{"compound": "LuPb", "space_group": "Cmcm, orthorhombic", "method": "PET-MAD-S 1.6 (machine-learned potential)", "lowest optical phonon at the zone centre (negative if imaginary) [cm⁻¹]": 28.69}
{"compound": "LaSc₂NSe₂", "space_group": "P3̄m1, trigonal", "method": "PBEsol", "lowest optical phonon at the zone centre (negative if imaginary) [cm⁻¹]": 96.29}